Calculated properties

compound & space group & method & result \\
\hline
Be2F8K2Sn & R-3m & r2SCAN & modulus of the beryllium nuclear quadrupole coupling e²Qq/h 0.135 MHz; highest zero-field quadrupole resonance frequency of the Be nuclei 0.067 MHz; zz component of the Sn electric-field-gradient tensor in its principal axis system -6.78 ×10²¹ V/m²; EFG asymmetry parameter η at the Sn site 0.00 \\
Ni2ZnSi & P4/mmm & r2SCAN & modulus of the zinc nuclear quadrupole coupling e²Qq/h 1.02 MHz; highest zero-field quadrupole resonance frequency of the Zn nuclei 0.307 MHz; zz component of the Si electric-field-gradient tensor in its principal axis system -0.88 ×10²¹ V/m²; EFG asymmetry parameter η at the Si site 0.00 \\
Cl6MnV & P1 & r²SCAN+U+rVV10 & modulus of the vanadium nuclear quadrupole coupling e²Qq/h 9.85 MHz; highest zero-field quadrupole resonance frequency of the V nuclei 2.11 MHz \\
BaCaVF7 & P21/c & r²SCAN+U & modulus of the calcium nuclear quadrupole coupling e²Qq/h 2.49 MHz; highest zero-field quadrupole resonance frequency of the Ca nuclei 0.527 MHz; zz component of the V electric-field-gradient tensor in its principal axis system -9.39 ×10²¹ V/m²; EFG asymmetry parameter η at the V site 0.35; modulus of the vanadium nuclear quadrupole coupling e²Qq/h 11.8 MHz; highest zero-field quadrupole resonance frequency of the V nuclei 2.50 MHz \\
LiSbSeS & Cc & r2SCAN & modulus of the sulfur nuclear quadrupole coupling e²Qq/h 23.4 MHz; highest zero-field quadrupole resonance frequency of the S nuclei 11.7 MHz \\
CuMn2Ti3 & P4/mmm & r2SCAN & modulus of the copper nuclear quadrupole coupling e²Qq/h 4.92 MHz; highest zero-field quadrupole resonance frequency of the Cu nuclei 2.46 MHz \\
Cs2MnRhH6 & P-3m1 & r2SCAN & modulus of the hydrogen nuclear quadrupole coupling e²Qq/h 0.043 MHz; highest zero-field quadrupole resonance frequency of the H nuclei 0.039 MHz \\
Al2EuGa2 & I4/mmm & r2SCAN & modulus of the gallium nuclear quadrupole coupling e²Qq/h 3.71 MHz; highest zero-field quadrupole resonance frequency of the Ga nuclei 1.85 MHz; zz component of the Al electric-field-gradient tensor in its principal axis system -1.52 ×10²¹ V/m²; EFG asymmetry parameter η at the Al site 0.00; modulus of the aluminum nuclear quadrupole coupling e²Qq/h 5.39 MHz; highest zero-field quadrupole resonance frequency of the Al nuclei 1.62 MHz \\